Simulation summary

Q: What does r2SCAN+rVV10 give for C₁₂H₂₂F₃OP [#9]?
A: The volume is 9 Å³ per atom.

Task: estimate the r2SCAN+rVV10 result for CH₃NH₃SnBr₃ [#6].
Answer: volume 17 Å³ per atom